Calculated properties

amorphous SiO2 with 4.1 × 10¹⁴ OH groups/cm², reaction O-H* + SiI4 → O-SiI3* + HI (first ligand exchange), cell area 1.45 nm² / HSE06-D3(BJ)//r2SCAN+rVV10 (remark: one patch of a glass that a learned potential made) / slab ε_LUMO referenced to the vacuum level (after the step, any evolved gas removed) -2.66 eV
W-substituted anatase TiO2 (I41/amd) ([W] = 9.1×10²⁰ cm⁻³, 3.12% of Ti sites), neutral dopants in a periodic supercell, undoped r2SCAN lattice parameters, without SOC / LAK on r2SCAN geometries (remark: not checked against measurements) / EF − E_CBM of the pure host at equal electron concentration with a homogeneous compensating background charge 0.438 eV
tungsten carbide (WC) (P-6m2, No. 187), K atom occupying a W lattice site (K_{W}), chemical-potential range limited by precipitation of the pure elements or by vacancies forming spontaneously, without other compounds as competing phases / RPBE on r2SCAN geometries (remark: not checked against measurements; may not be converged with the cell's size) / heat of solution of bulk potassium at the W-rich limit 11.05 eV / heat of solution of bulk potassium at the C-rich limit 10.65 eV
InGaZnO4, recoiling O atom, layered, Ga/Zn-ordered structure, axes b < a < c, bonded to 1 Ga and 3 In, 182-atom cell at 0 K, kicked along [1 -0.25 -0.31], 65° from pointing at a bonded neighbour, on a line that passes 0.7 Å from the O atom 4.5 Å ahead, one trajectory after a recoil of 13.1 eV / r2SCAN molecular dynamics (remark: may be off, as a trajectory didn't conserve energy well; may depend on the k-points and the cell's size) / ΔE_pot at 28.23 fs (relative to the pristine crystal) 9.21 eV / ΔE_pot at 42.92 fs (relative to the pristine crystal) 9.69 eV / ΔE_pot at 63.68 fs (relative to the pristine crystal) 9.30 eV / ΔE_pot at 92.76 fs (relative to the pristine crystal) 9.98 eV / ΔE_pot at 139.69 fs (relative to the pristine crystal) 9.60 eV / ΔE_pot at 207.63 fs (relative to the pristine crystal) 8.80 eV
a single Al adatom at a B step (with a triangular microfacet), with W in every second site of its edge, of Al(111) / transition-state theory on PBEsol with r2SCAN+rVV10's prefactor (remark: the same calculation in r2SCAN+rVV10 missed its lab check on barriers; the added element's arrangement is assumed) / hop frequency per pathway along the bottom of the step at 25 °C 0.00013 s⁻¹ / hop frequency per pathway along the bottom of the step at 100 °C 0.27 s⁻¹ / hop frequency per pathway along the bottom of the step at 250 °C 1600 s⁻¹ / hop frequency per pathway along the bottom of the step at 400 °C 200000 s⁻¹
β-phase Ga2O3 (010) facet with a hydroxyl layer of 5.8 terminally bound and 5.8 bridge-bonded OH per nm², surface Ga atom (bonded to 5 O, and to N of the adsorbate; 1.7 Å below the adsorbate-free surface's top heavy atom) beside the adsorbed product of the step O-H* + Ti(NMe2)4 → O-Ti(NMe2)3* + HNMe2, surface coverage 0.73 nm⁻² / PBEsol ΔSCF on r2SCAN+rVV10 geometries (remark: its lab check passed, but had no case like this; the product may have lower forms) / ΔBE(Ga 2p3/2) vs. the substrate peak -0.39 eV
bilayer of GaSe-type Ga2SeTe (Se-Ga-Ga-Te from the bottom) sliding from AbbA BaaB to AbbA CbbC stacking, stacking order: bottom → top, anions: uppercase / r2SCAN+rVV10 (remark: not checked against measurements) / magnitude of the electrostatic potential step across a lone GaSe-type Ga2SeTe layer on this lattice 0.357 V / Δ(V_vac,top − V_vac,bottom) -16.9 mV / switchable 2D polarization (half the absolute change in out-of-plane dipole moment per unit area) 0.075 pC/m / interlayer binding energy (in AbbA BaaB stacking) 14.82 meV/Å² / activation energy for interlayer sliding from AbbA BaaB stacking 16.04 meV per unit cell / sliding barrier per area (out of AbbA BaaB stacking) 1.209 meV/Å²
oxygen vacancy (V_O) close to the interface of SnO(001) with amorphous Al2O3, SnO side of interface 2, depth 2.8 Å, 4 Sn first neighbours / HSE06+D3(BJ) (remark: one site in one model; shallow levels aren't counted) / stable charge state q for EF anywhere in the SnO band gap 0.00 e
aqueous [Cd(C2O4)2(H2O)2]²⁻, distorted octahedral, singlet, ligand bound by 4 carboxyl O; ligand, in any protonation state: oxalate / B3LYP-D4/C-PCM with no outer waters / bond length r(O-H) at the H bearing the most positive charge 0.971 Å / zero-point vibrational energy (ZPVE) 257.2 kJ/mol / Cd coordination number 6
dissociation of adsorbed CH3CH2CHCH2 into adsorbed CH3CHCHCH2 and H on Rh(100) / RPBE//rev-vdW-DF2 (remark: not checked against measurements) / ΔE of reaction with adsorbates at infinite separation -0.36 eV
baddeleyite-type HfO2, In–Nb defect pair (In_{Hf}–Nb_{Hf}), charge +1, spin 1/2, about C1 symmetry, nucleus: O with 3 Hf at 2.04 to 2.15 Å, 2.73 Å from the atom with the most spin / PBEsol on HSE06 geometries / ¹⁷O Fermi contact term -5.50 MHz / A_dip(¹⁷O) (A∥ = A_iso + 2A_dip) -13.7 MHz / nuclear quadrupole coupling constant of ¹⁷O -1.47 MHz / spin density integrated over the atom's Voronoi cell 0.087 electrons
nickel silicide (NiSi) (Pnma, No. 62), La atom occupying a Si lattice site (La_{Si}) / r²SCAN (remark: not checked against measurements; may not be converged with the cell's size) / solution energy of La relative to bulk La and bulk Si 2.66 eV
pristine Cu(111), C atom (in C11H10Co2O5; bonded to O and Co) of the adsorbed product of the step CCTBA → CO* + C11H10Co2O5* (CCTBA dissociates at its Co-C bond), surface coverage 1.14 nm⁻² / r2SCAN ΔSCF on r2SCAN+rVV10 geometries (remark: not checked against measurements; the product may have lower forms) / core-level C 1s binding-energy shift (relative to C bonded to O and Co in gaseous CCTBA, a mean over 6 such atoms, after adding the adsorbate-free surface's work function) -1.83 eV / initial-state part of the C 1s shift (relative to C bonded to O and Co in gaseous CCTBA, a mean over 6 such atoms, after adding the adsorbate-free surface's work function) 0.42 eV / final-state (screening) part of the C 1s shift (relative to C bonded to O and Co in gaseous CCTBA, a mean over 6 such atoms, after adding the adsorbate-free surface's work function) -2.25 eV
Ag (Fm-3m, No. 225), Ca diffusing by the vacancy mechanism, substituting for Ag, as a complex with a vacant Ag site / PBEsol on r2SCAN geometries (remark: not checked against measurements) / Em (3D) 0.66 eV / highest saddle-point energy for solute jumps, relative to the most stable solute–vacancy pair 0.23 eV / solute–vacancy binding energy (positive = attractive) 0.17 eV
diamond cubic Si, Pt–Li defect pair (Pt_{Si}–Li_{i}), charge -1, spin 1, about Cs symmetry, nucleus: Si with 4 Si at 2.35 to 2.36 Å, 3.82 Å from the atom with the most spin, mean of 2 alike / PBEsol on HSE06 geometries (remark: the ground state is unsure; sensitive to the k-mesh; rough, as it's sensitive to the k-mesh; the isotropic part lacks core polarization) / ²⁹Si a_iso -9.21 MHz / anisotropic ²⁹Si hyperfine constant b (A∥ = a + 2b) -0.94 MHz
hexagonal La2O3 (P-3m1, No. 164), F–Si defect pair (F_{O}–Si_{La}), charge 0, on the O site with 4 La at 2.37 to 2.45 Å, atom: F with 3 La at 2.46 to 2.50 Å and 3 O at 2.80 to 3.08 Å, part of the defect / r2SCAN ΔSCF (remark: such values missed their lab check, which had only other elements) / F 1s core-level shift with respect to F_O in the +1 charge state -0.71 eV / initial-state F 1s binding-energy shift with respect to the F_O defect with charge +1 -0.73 eV / F 1s XPS shift due to final-state effects (referenced to fluorine substituting for oxygen in the +1 charge state) 0.02 eV
otherwise bare Ge(001)-(2×1), reaction SiH3* → SiH2* + H* (decomposition of an adsorbed fragment; the group's H moves to a surface Ge atom that is three or more bonds from its site, and its Si atom bonds to a surface Ge atom that is two bonds from its site) at the two atoms of one dimer (Ge-SiH3 and Sn-H), 2.56 nm² supercell / rev-vdW-DF2//r2SCAN+rVV10 (remark: not checked against measurements; a bare dimer is flat rather than buckled in some state) / reaction energy ΔE 0.59 eV / best-site reaction energy to the product, among the sites sampled -0.02 eV
reaction ScCl3(g) + 7/2 Si2Cl6(g) → ScSi(s) + 6 SiCl4(g) / r2SCAN+rVV10//rev-vdW-DF2 (remark: this method missed its lab check, putting depositions too far uphill) / ΔEel for the reaction -0.16 eV / free energy of reaction, ΔGr, at 200 °C and a partial pressure of 1 bar for each gas -0.68 eV / free energy of reaction, ΔGr, at 300 °C and a partial pressure of 1 bar for each gas -0.77 eV / free energy of reaction, ΔGr, at 400 °C and a partial pressure of 1 bar for each gas -0.84 eV
Ge(111) surface with each topmost Ge atom bonded to one H atom, etch step (*Ge)SiBr3 + HF(g) → *GeH + SiBr3F(g) (HF breaking the last Si-Ge back bond), cell area 1.25 nm² / HSE06-D3(BJ)//r2SCAN+rVV10 (remark: not checked against measurements) / E_ads = E(surface + reactant) − E(surface) − E(reactant) -0.20 eV / net energy change from isolated reactants to isolated products -0.25 eV / reaction energy from separated reactants to adsorbed products -0.67 eV / desorption energy E_des of the volatile product 0.42 eV
4H-SiC, P–C defect pair (P_{Si}–C_{i}), most stable configuration of each charge state / r²SCAN (remark: the spin is unsure; not checked against measurements) / (+/0) CTL above the VBM 1.20 eV / pressure coefficient of the energy separation from the VBM up to the (+1/0) level -6 meV/GPa / pressure coefficient of the (+1/0) transition level relative to the conduction band, as depth below the CBM 8 meV/GPa
ScAl intermetallic (Pm-3m, No. 221), S hopping between interstitial positions / r²SCAN (remark: not checked against measurements; the whole cell distorts at a saddle, so it may depend much on the cell's size) / migration energy for three-dimensional diffusion excluding zero-point energy 1.12 eV / migration energy for three-dimensional diffusion including zero-point energy 1.10 eV
clean GaN(10-10), C atom (in C3H7O; bonded to 3 H and C; C-C 1.53 Å) of reacted iPrOH (split into C3H7O (on Ga) and H (on N)), surface coverage 1.01 nm⁻² / PBEsol ΔSCF on r2SCAN+rVV10 geometries (remark: its lab check passed, but had no case like this; other products may be lower) / binding energy Eb of the carbon 1s level with respect to the vacuum level of the surface without adsorbates (calibrated to one measured line) 289.30 eV
β-Si3N4(0001) with 6.0 NH2 and 6.0 NH per nm², reaction N-H* + Ga(NMe2)3 → N-Ga(NMe2)2* + HNMe2 (first ligand exchange), 1.50 nm² cell / transition-state theory on HSE06-D3(BJ)//r2SCAN+rVV10 with a ωB97M-V cluster correction (remark: r2SCAN+rVV10 missed its lab check on barriers) / log10 surface reaction rate constant (s⁻¹, from the adsorbed state, 100 °C) 3.8 / log10 surface reaction rate constant (s⁻¹, from the adsorbed state, 200 °C) 5.7 / log10 surface reaction rate constant (s⁻¹, from the adsorbed state, 300 °C) 7.0 / log10 surface reaction rate constant (s⁻¹, from the adsorbed state, 400 °C) 7.8
polar orthorhombic (Pca21) HfO2 with Ti on 6.25% of the cation sites, clamped to the polar phase's (001) plane at +1% biaxial strain, in its own lowest orientation, one quasi-random Hf30Ti2O64 cell / r2SCAN+rVV10 / effective coordination number of Ti 5.7 / mean bond distance of Ti to its bonded neighbours 2.007 Å / effective coordination number of Hf 6.7 / mean bond distance of Hf to its bonded neighbours 2.132 Å / effective coordination number of O 3.4 / mean bond distance of O to its bonded neighbours 2.122 Å
oxygen vacancy near the a-HfO2/a-Al2O3 interface, 3-coordinated site (all Al) in amorphous Al2O3, 5.0 Å away from interface 1 / HSE (remark: one site in one model; includes a wider rearrangement of the stack; a lower state of another sort isn't counted; not converged with the cell's size; an unsure charge correction; a lower structure may be missing; this method missed its lab check) / effective U for charge state +1 -0.60 eV
sapphire (Al2O3), vanadium atom occupying an Al lattice site, charge state 0, 2 unpaired spins, defect concentration 1e20 cm⁻³ / HSE06 (partly with r2SCAN force constants) + T-matrix and Boltzmann transport (remark: the same calculation in r2SCAN missed its lab check; leaves out scattering by the defect's spin or reorientation) / mean inverse phonon lifetime at 2 THz from defect-induced force-constant changes alone 0.073 ns⁻¹ / mean inverse phonon lifetime at 3 THz from defect-induced force-constant changes alone 0.38 ns⁻¹ / mean inverse phonon lifetime at 4 THz from defect-induced force-constant changes alone 1.3 ns⁻¹ / mean inverse phonon lifetime at 6 THz from defect-induced force-constant changes alone 7.4 ns⁻¹ / mean inverse phonon lifetime at 8 THz from defect-induced force-constant changes alone 19 ns⁻¹ / mean inverse phonon lifetime at 12 THz from defect-induced force-constant changes alone 49 ns⁻¹
wurtzite Zn0.67Mg0.33O with Ge on 4.17% of the cation sites and compensating vacancies on 4.17% of the cation sites, stress-free, one quasi-random Zn28Mg16Ge2O48 cell / GGA-PBEsol (remark: not checked against measurements) / c-axis longitudinal acoustic velocity with piezoelectric stiffening 6.17 km s⁻¹
interstitial F at the coincidence interface of tetragonal MoSi2(110) with bcc Ta(110), areal solute density 1/1.06 nm⁻², commensurate 3:7 surface cells, θ = 24.7°, ε(Ta) = 1.4%, -3.1% / RPBE (remark: not checked against measurements; an idealized interface, with no sites tried inside the Ta) / E_seg at the most stable site, relative to a bulk MoSi2 interstitial site (negative = bound) -3.68 eV
amorphous gallium-zinc oxide (1:2 Ga:Zn), O atom (of a hydroxyl; neighbours Zn at 1.94 Å (which has 4 O), Zn at 2.04 Å (4 O), Zn at 2.14 Å (4 O); H at 0.971 Å; 0.97 Å from the defect) at an O vacancy holding two H (charge +2; as one H on metal and a hydroxyl; the missing O was bonded to 1 Ga and 3 Zn; nearest metals Ga at 1.7 Å, Zn at 2.1 Å, Zn at 2.3 Å, Zn at 2.9 Å and Ga at 3.4 Å) / HSE06 on r2SCAN geometries (remark: such values missed their lab check; a learned potential made the glass) / NQCC C_Q for ¹⁷O -6.12 MHz / EFG asymmetry parameter η 0.39
NiAl intermetallic (Pm-3m, No. 221), Sn randomly substituted for Al, 11.8 defects per 100 lattice sites, i.e. 24% of the Al sublattice / LDA on PBEsol geometries / g(EF), electronic density of states per atom at the Fermi level 0.34 states/(eV atom)
MgZn3Se4 (P-43m), Y on Zn's site, an ordered alloy / DD-RSH-CAM + a hydrogenic model with r2SCAN's band mass (remark: this method missed its lab check) / (+/0) CTL above the VBM 3.34 eV / (+/0) CTL below the CBM 0.03 eV
Si3H8* → SiH3SiH2SiH2* + H* over Si-terminated tetragonal WSi2(112) in the presence of 9.6 CO per nm², supercell area of 1.24 nm² / rev-vdW-DF2 (remark: this method missed its lab check on clean surfaces' barriers; the surface itself rearranges; the layer rearranges into a lower form than its reference; the layer has a lower arrangement that the search missed; counts from the reactant's rearranged layer; the top may be too high, as its layer is in a higher form than the reactant's; the search may have missed a lower arrangement of the layer; may include a further rebuilding of the surface; the layer is metastable; only an estimate, as no saddle converged; the top lies below the separated reactants or products) / activation barrier relative to the adsorbed reactant 1.09 eV